Simulation summary

| Formula | Space group | Case | Theory | Remark | Result |
|---|---|---|---|---|---|
| Ga2TaScAs2 | F222, No. 22 | - | PBEsol | - | average DOS within approximately ±0.2 eV of the Fermi level 0.389 states/eV per atom |
| K2TiF6 | P-3m1 | - | HSE06 | - | computed largest spacing between adjacent energy levels near the Fermi level 6.914 eV; computed occupied-unoccupied gap 6.914 eV |
| (0001)-oriented Ni2Co surface | P-3m1, No. 164 | 6.0 Å film | LDA | - | average DOS within approximately ±0.2 eV of the Fermi level 1.490 states/eV per atom; DOS spin polarization near EF -79.67 %; largest single-site spin moment (m_max) 1.795 μ_B |
| (110)-oriented zinc blende AlP surface | F-43m, No. 216 | 7.7 Å film | PBEsol | - | electron affinity (EA) 4.49 eV |
| Ga2InAs3 | Cm, No. 8 | neutral V_In, 30-atom cell, from the pure elements | PW91 | doubtful: it includes the strain energy of another functional's geometry | E_form 2.14 eV |
| V2O5 | - | (010) film, about 12 Å thick, with S for the outermost O | HSE06 | - | computed direct band gap 2.327 eV |
| (11-20)-oriented MnSiSb2 surface | P3m1, No. 156 | 8.1 Å film | PBEsol | - | work function φ 4.64 eV |
| BiNaF4 | R-3m, No. 166 | - | r2SCAN | - | V/N 14.8 Å³/atom |